crystal	case	method	remark	result
V_N defect in the interface region of Al$_2$O$_3$ on Al$_{0.25}$Ga$_{0.75}$N(0001)	1.5 Å into Al$_{0.25}$Ga$_{0.75}$N from interface 1, Ga face (0001) of Al$_{0.25}$Ga$_{0.75}$N against Al$_2$O$_3$, site bonded to 1 Al + 3 Ga	TASK	one site in one model; a metastable level in HSE06; the defect moves or rebonds away from this site; not converged with the cell's size; the same calculation in HSE06 missed its lab check	trap energy E$_T$ − E$_V$ for the +3/+2 transition, with respect to the Al$_{0.25}$Ga$_{0.75}$N valence band 1.17 eV; trap energy E$_T$ − E$_V$ for the +2/+1 transition, with respect to the Al$_{0.25}$Ga$_{0.75}$N valence band 1.14 eV
N vacancy near the interface of Si$_3$N$_4$ on the polar faces of Al$_{0.25}$Ga$_{0.75}$N	depth 5.3 Å in a-Si$_3$N$_4$ from interface 2 with the N face (000$\bar{1}$) of Al$_{0.25}$Ga$_{0.75}$N, site with 3 Si neighbours	HSE06 hybrid DFT	one site in one model; one charge is only metastable; includes a wider rearrangement of the stack; a lower state of another sort isn't counted; this method missed its lab check	trap energy E$_T$ − E$_V$ for the +1/0 transition, with respect to the Al$_{0.25}$Ga$_{0.75}$N valence band 4.55 eV; (+1/0) charge transition level below the CBM of Al$_{0.25}$Ga$_{0.75}$N -0.83 eV; Fermi level above the amorphous Si$_3$N$_4$ VBM at which charge states +1 and 0 have equal formation energy 3.85 eV; E$_{CBM}$(a-Si$_3$N$_4$) − ε(+1/0) 0.59 eV
N DB with three Ga back bonds near the SiO$_2$/Al$_{0.25}$Ga$_{0.75}$N interfaces on the polar faces	1.1 Å from the SiO$_2$/N-face Al$_{0.25}$Ga$_{0.75}$N(000$\bar{1}$) interface (interface 2), on the Al$_{0.25}$Ga$_{0.75}$N side	TASK	one site in one model; the same calculation in HSE06 failed its lab check on Si and SiC	trap energy E$_T$ − E$_V$ for the 0/-1 transition, with respect to the Al$_{0.25}$Ga$_{0.75}$N valence band 1.55 eV